DFT results

## IrO6Y2 (P321)
r2SCAN meta-GGA results
density ρ: 6.36 g/cm3
energy above the lowest-energy combination of other phases: 8 meV atom⁻¹
crystal binding energy relative to isolated atoms: 6.10 eV per atom

## CuGe23N24V72 (Fmm2)
r2SCAN meta-GGA results
cell volume per atom: 11.8 Å³ per atom

## Ba2GeSe (Cmcm)
r2SCAN+rVV10 results
bulk modulus B: 35 GPa

## AgAl (P-6m2)
r2SCAN meta-GGA results
density ρ: 6.82 g/cm3
energy above the lowest-energy combination of other phases: 22 meV atom⁻¹
crystal binding energy relative to isolated atoms: 3.25 eV per atom
density of states at the Fermi level: 0.22 per eV per atom

## B19 IrMo(100) slab
RPBE results
RPBE adsorption energy of H: -0.67 eV
CO adsorption energy (RPBE): -1.766 eV
ΔE_H* − ΔE_CO* from RPBE: 1.10 eV

## MnNb3S6(0001) slab (P6_322)
RPBE results
RPBE adsorption energy of N: 1.03 eV

## Fe5Si3 (P63/mcm), (10-12) surface
r2SCAN meta-GGA results
WF: 4.69 eV

## Co2Nb4PdS12 (C2/m)
r2SCAN+rVV10 results
ΔHf: -0.97 eV per atom